Computed values

[Stillinger-Weber (force field)] Cd2Hg3STe4 (Cm), -1.6% uniaxial strain along [010]: strain energy Es = 1.289 meV atom⁻¹, longitudinal stress in uniaxial tension (+) or compression (−) = -0.801 GPa
[PBEsol] stannite-type CuZn2InS4, uniaxial [110] strain of +2.4%, laterally clamped: strain energy Es = 4.374 meV atom⁻¹, longitudinal stress in uniaxial tension (+) or compression (−) = 2.887 GPa